Simulation summary

[PBEsol on HSE06 geometries] monoclinic HfO2 in P21/c, Al_Hf–H_i, charge -1, spin 1/2, about C1 symmetry, nucleus: Hf with 7 O at 2.05 to 2.24 Å, 3.43 Å from the atom with the most spin (remark: hardly checked against measurements for such a metal; this charge is never the stable one; the orbital term is left out, and may be large; the isotropic part lacks core polarization): Hf-177 isotropic HFCC = 17.8 MHz, ¹⁷⁷Hf dipolar HFC A_dip (A∥ = A_iso + 2A_dip) = -1.20 MHz
[r2SCAN on HSE06 geometries] HfZrO4 in Pc, Al on Hf's site, polar orthorhombic phase, Hf and Zr in alternate (001) planes, charge 0, spin 1/2, about C1 symmetry, nucleus: Hf with 7 O at 2.01 to 2.44 Å, 2.44 Å from the atom with the most spin (remark: a lower, rearranged state exists; the isotropic part lacks core polarization): Hf-177 isotropic HFCC = -10.6 MHz, ¹⁷⁷Hf dipolar HFC A_dip (A∥ = A_iso + 2A_dip) = -0.28 MHz
[PBEsol on HSE06 geometries] hafnon (HfSiO4), Si_Hf, charge -1, spin 1/2, about C1 symmetry, nucleus: Hf with 8 O at 2.07 to 2.27 Å, 6.85 Å from the atom with the most spin (remark: the isotropic part lacks core polarization): Hf-177 isotropic HFCC = 3.35 MHz, ¹⁷⁷Hf dipolar HFC A_dip (A∥ = A_iso + 2A_dip) = 0.17 MHz